First-principles data

Zr5ZnSn3 (P63/mcm) | r2SCAN meta-GGA | zirconium 4d occupation number per atom: 3.2 | centroid of the occupied Zr 4d PDOS (EF = 0): -1.59 eV | zinc 3d occupation number per atom: 9.9 | centroid of the occupied Zn 3d PDOS (EF = 0): -7.26 eV | tin 5s occupation number per atom: 1.3 | centroid of the occupied Sn 5s PDOS (EF = 0): -7.73 eV